Calculated properties

Task: estimate the PBEsol on HSE06 geometries result for vanadium (V, which isn't a vacancy) on Si's site next to a vacancy of C in 4H-SiC (P63mc) (4H polytype, charge 0, spin 1/2, on the hexagonal site of C and the hexagonal site of Si, about Cs symmetry, nucleus: V with 3 C at 2.05 Å, part of the defect and with the most spin) (remark: not checked against measurements).
Answer: vanadium-51 quadrupolar coupling C_Q 3.22 MHz